Calculations on a (100) slab of tetragonal Ga2Zr3 (P4/mbm, #127) (3.6 Å film) with DFT-PBE (remark: doubtful: it includes the strain energy of another functional's geometry) yield a surface energy of 2.07 J m⁻². Calculations on a (001) slab of titanium nitride (10.6 Å film) with LDA (VWN) (remark: doubtful: it includes the strain energy of another functional's geometry) yield a surface energy of 1.76 J m⁻². With DFT-r2SCAN, we obtain for a (001) slab of orthorhombic indium(I) iodide (Cmcm, #63) (7.0 Å film) a surface energy of 0.17 J m⁻². Calculations on the (100) surface of Co2CSe (Pmn21) (5.6 Å film) with DFT-PBE yield a surface energy of 0.80 J m⁻². Calculations on a (100) slab of monoclinic ZnMg4S5 (C2/m, #12) (5.3 Å film) with PET-MAD-S 1.6 (machine-learned potential) yield a surface energy of 1.17 J m⁻². With DFT (LDA), we obtain for a (001) slab of ruthenarsenite (ruthenium arsenide) (9.5 Å film) (remark: doubtful: it includes the strain energy of another functional's geometry) a surface energy of 1.88 J m⁻². With DFT-PBE, we obtain for a (10-10) slab of bromellite (beryllium oxide) (9.3 Å film) (remark: doubtful: it includes the strain energy of another functional's geometry) a surface energy of 1.33 J m⁻². With DFT-PBE, we obtain for a (100) slab of D022 vanadium trialuminide (7.5 Å film) a surface energy of 1.88 J m⁻². Calculations on a (11-20) slab of wurtzite indium arsenide (6.6 Å film) with DFT-PBE yield a surface energy of 0.43 J m⁻². As measured, InAs (F-43m) has a surface energy of 0.43 J/m² (single crystal, (110) face, indentation). Calculations on a (11-20) slab of trigonal Hf2P2S (P-3m1, #164) (7.5 Å film) with revPBE (remark: doubtful: it includes the strain energy of another functional's geometry) yield a surface energy of 0.48 J m⁻². With DFT-PBEsol, we obtain for the (110) surface of TiGeSi (F222) (6.3 Å film) a surface energy of 1.86 J m⁻². Calculations on a (11-20) slab of CuPt-ordered Ga2PAs (R3m, #160) (6.0 Å film) with DFT-PBE yield a surface energy of 0.67 J m⁻². Calculations on a (11-20) slab of trigonal zinc silicon nitride (P3m1, #156) (4.6 Å film) with PBEsol+D3(BJ) (remark: doubtful: it includes the strain energy of another functional's geometry) yield a surface energy of 2.01 J m⁻². With DFT-r2SCAN, we obtain for the (11-20) surface of CdZnSe2 (P3m1) (6.2 Å film) a surface energy of 0.33 J m⁻². Calculations on a (100) slab of tetragonal Al4CuIr (I422, #97) (12.2 Å film) with PET-OMat-S (machine-learned potential) yield a surface energy of 1.42 J m⁻². Calculations on a (001) slab of galena (lead(II) sulfide) (11.7 Å film) with DFT-PBE (remark: doubtful: it includes the strain energy of another functional's geometry) yield a surface energy of 0.13 J m⁻².